DFT results

Rh4Ni (space group I4/m), at 10 GPa
functional: PBEsol
lowest optical phonon frequency at Γ (imaginary shown as negative): 173.2 1/cm

Ba₃Bi₂ (space group R3̄)
functional: PBEsol
lowest optical phonon frequency at Γ (imaginary shown as negative): 40.38 1/cm

Ca2AsSb2 (space group Immm)
functional: r2SCAN
lowest optical phonon frequency at Γ (imaginary shown as negative): 73.60 1/cm

Sc₂ZnAl₃ (space group R3̄m), -0.75% biaxial strain parallel to (0001)
functional: HSE06
lowest optical phonon frequency at Γ (imaginary shown as negative): 125.5 1/cm

NiS₂ (space group P3̄m1)
functional: LDA
remark: doubtful: it relaxed to a cell whose proportions differ from the given one's by over 8%
lowest optical phonon frequency at Γ (imaginary shown as negative): 219.0 1/cm

Ti₂VPt (space group P4/mmm)
functional: PBEsol
lowest optical phonon frequency at Γ (imaginary shown as negative): 144.9 1/cm
phonon-limited in-plane resistivity ρ_ab at 300 K: 16.79 μΩ·cm
e-ph resistivity at 300 K (I ∥ c): 27.27 μΩ·cm
λ_ep: 0.434
electron MFP at 300 K: 4.760 nm

NbRhAl2 (space group P4/mmm)
functional: PBEsol
lowest optical phonon frequency at Γ (imaginary shown as negative): 143.0 1/cm
phonon-limited in-plane resistivity ρ_ab at 300 K: 10.81 μΩ·cm
e-ph resistivity at 300 K (I ∥ c): 15.96 μΩ·cm
λ_ep: 0.251
electron MFP at 300 K: 13.04 nm

Rb4NbO4 (space group C2/m)
functional: MACE-MPA-0 (machine-learned potential)
lowest optical phonon frequency at Γ (imaginary shown as negative): -180.1 1/cm

Au₂C (space group P6₃/mmc), fixed Au₂B cell
functional: HSE06
lowest optical phonon frequency at Γ (imaginary shown as negative): -36.75 1/cm

L21 Ni₂CuSb
functional: r2SCAN
lowest optical phonon frequency at Γ (imaginary shown as negative): 153.9 1/cm

Ga3AlPSb3 (space group Pmm2)
functional: PBEsol
lowest optical phonon frequency at Γ (imaginary shown as negative): 47.45 1/cm

Ga₅AlPSb₅ (space group P3m1)
functional: r2SCAN
lowest optical phonon frequency at Γ (imaginary shown as negative): 31.09 1/cm
κ_l,avg (300 K): 17.25 W/mK
lattice thermal conductivity perpendicular to the c axis at 300 K: 19.37 W/mK
lattice thermal conductivity (κ_xx + κ_yy + κ_zz)/3 at 300 K with one isotope per element: 17.58 W/mK

SrMgS₂ (space group P4/mmm)
functional: PBEsol+SOC
lowest optical phonon frequency at Γ (imaginary shown as negative): -80.00 1/cm

CsRb₃S₂ (space group P4̄m2)
functional: r2SCAN
lowest optical phonon frequency at Γ (imaginary shown as negative): 44.62 1/cm

L12 TaCo3 (space group Pm-3m), -0.75% biaxial strain in the (001) plane
functional: EAM (force field)
lowest optical phonon frequency at Γ (imaginary shown as negative): 155.9 1/cm

BaAu2GaGe (space group I-4m2), -1.5% biaxial strain in the (110) plane
functional: PBEsol
lowest optical phonon frequency at Γ (imaginary shown as negative): 56.36 1/cm